First-principles data

| crystal | space group | system | functional | result |
|---|---|---|---|---|
| MgBe2S3 | Cc, #9 | at 300 K | DFT-r2SCAN | lattice thermal conductivity along the a axis 22 W/(m K); LTC along the b-axis 22 W/(m K); κ_lat (c axis) 22 W/(m K) |
| BiAlCrO6 | P42nm, #102 | at 600 K | DFT-r2SCAN | κL 4.5 W/(m K); kL (no isotope scattering) 4.5 W/(m K); lattice thermal conductivity κL for 100 nm grains 3.5 W/(m K); lattice contribution to the thermal diffusivity 1.2 mm²/s; volumetric heat capacity at constant volume 3.59 MJ/(m³ K); heat-capacity-weighted anharmonic linewidth (% of frequency) 3.4 |
| Na4La3CeS8 | R-3m | at 600 K | r2SCAN+rVV10 | κL 1.7 W/(m K); kL (no isotope scattering) 1.7 W/(m K); lattice thermal conductivity κL for 100 nm grains 1.4 W/(m K); lattice contribution to the thermal diffusivity 1.0 mm²/s; volumetric heat capacity at constant volume 1.63 MJ/(m³ K); heat-capacity-weighted anharmonic linewidth (% of frequency) 6.4 |
| RhSbS4 | C2/m, #12 | at 600 K | r2SCAN+rVV10 | κL 12 W/(m K); kL (no isotope scattering) 12 W/(m K); lattice thermal conductivity κL for 100 nm grains 7.5 W/(m K); lattice contribution to the thermal diffusivity 6.3 mm²/s; volumetric heat capacity at constant volume 1.93 MJ/(m³ K); heat-capacity-weighted anharmonic linewidth (% of frequency) 1.4 |
| Ba7Pt(BO3)6 | R-3, #148 | at 300 K | DFT-r2SCAN | lattice thermal conductivity along the a axis 1.4 W/(m K); LTC along the b-axis 1.4 W/(m K); κ_lat (c axis) 1.6 W/(m K) |
| Cs3AuSi4 | Pmmn, #59 | at 300 K | DFT-r2SCAN | lattice thermal conductivity along the a axis 0.50 W/(m K); LTC along the b-axis 0.35 W/(m K); κ_lat (c axis) 0.75 W/(m K) |
| chalcopyrite zinc tin nitride | - | at 600 K | DFT-r2SCAN | κL 22 W/(m K); kL (no isotope scattering) 23 W/(m K); lattice thermal conductivity κL for 100 nm grains 12 W/(m K); lattice contribution to the thermal diffusivity 7.7 mm²/s; volumetric heat capacity at constant volume 2.84 MJ/(m³ K); heat-capacity-weighted anharmonic linewidth (% of frequency) 1.0 |
| SrAg2P4O12 | P4/nbm, #125 | at 300 K | DFT-r2SCAN | κL 1.6 W/(m K); kL (no isotope scattering) 1.6 W/(m K); lattice thermal conductivity κL for 100 nm grains 1.4 W/(m K); lattice contribution to the thermal diffusivity 0.74 mm²/s; volumetric heat capacity at constant volume 2.10 MJ/(m³ K); heat-capacity-weighted anharmonic linewidth (% of frequency) 3.2 |
| YH2Br | P-3m1, #164 | at 300 K | r2SCAN+rVV10 | κL 9.1 W/(m K); kL (no isotope scattering) 9.2 W/(m K); lattice thermal conductivity κL for 100 nm grains 6.2 W/(m K); lattice contribution to the thermal diffusivity 5.8 mm²/s; volumetric heat capacity at constant volume 1.58 MJ/(m³ K); heat-capacity-weighted anharmonic linewidth (% of frequency) 1.3 |
| La3MnAlSe7 | P63 | at 300 K | r2SCAN+rVV10 | lattice thermal conductivity along the a axis 1.0 W/(m K); LTC along the b-axis 1.0 W/(m K); κ_lat (c axis) 1.6 W/(m K) |
| Sr5P4 | Cmce, #64 | at 300 K | r2SCAN+rVV10 | κL 2.2 W/(m K); kL (no isotope scattering) 2.2 W/(m K); lattice thermal conductivity κL for 100 nm grains 1.5 W/(m K); lattice contribution to the thermal diffusivity 1.5 mm²/s; volumetric heat capacity at constant volume 1.42 MJ/(m³ K); heat-capacity-weighted anharmonic linewidth (% of frequency) 2.5 |
| rubidium tetrachlorocuprate | Cmce, #64 | at 300 K | r2SCAN+rVV10 | lattice thermal conductivity along the a axis 0.64 W/(m K); LTC along the b-axis 0.81 W/(m K); κ_lat (c axis) 0.81 W/(m K) |
| AuRhO2 | P63/mmc | at 300 K | DFT-r2SCAN | κL 74 W/(m K); kL (no isotope scattering) 74 W/(m K); lattice thermal conductivity κL for 100 nm grains 31 W/(m K); lattice contribution to the thermal diffusivity 30 mm²/s; volumetric heat capacity at constant volume 2.49 MJ/(m³ K); heat-capacity-weighted anharmonic linewidth (% of frequency) 0.43 |
| BaHfSi3O9 | P-6c2 | at 300 K | DFT-r2SCAN | lattice thermal conductivity along the a axis 2.3 W/(m K); LTC along the b-axis 2.3 W/(m K); κ_lat (c axis) 3.7 W/(m K) |
| ScGaCr2O6 | R3, #146 | at 300 K | r2SCAN+U | κL 17 W/(m K); kL (no isotope scattering) 17 W/(m K); lattice thermal conductivity κL for 100 nm grains 9.0 W/(m K); lattice contribution to the thermal diffusivity 5.6 mm²/s; volumetric heat capacity at constant volume 2.98 MJ/(m³ K); heat-capacity-weighted anharmonic linewidth (% of frequency) 1.2 |
| ordered Mg0.75Zn0.25Se | P-43m, #215 | at 300 K | r2SCAN+rVV10 | κL 16 W/(m K); kL (no isotope scattering) 17 W/(m K); lattice thermal conductivity κL for 100 nm grains 7.4 W/(m K); lattice contribution to the thermal diffusivity 10 mm²/s; volumetric heat capacity at constant volume 1.52 MJ/(m³ K); heat-capacity-weighted anharmonic linewidth (% of frequency) 0.71 |